Compound; Symmetry; System; Functional; Result
AgSnF6; #2; neutral Sn vacancy, pure-element reservoirs, 32-atom supercell; DFT-PBEsol; E_form 10.42 eV
Ni3N; P6322; (11-20) surface, 9.1 Å film; r2SCAN+rVV10; density of states N(E) averaged over approximately EF ± 0.2 eV 0.665 states/eV per atom
SbAt3; R-3; sheet, 3 layers; PET-MAD-S 1.6+D3(BJ) (machine-learned potential); cleaving energy 0.25 J/m2
delafossite CuAlO2; #166; Pt-for-Al substitution, 1-in-16 replacement; DFT-r2SCAN; "lattice parameter a 2.869 Å; cell parameter along the c axis 16.97 Å; mean dopant–neighbour distance over the 6 closest atoms 2.098 Å; relative variation of the volume per atom 1.826 %"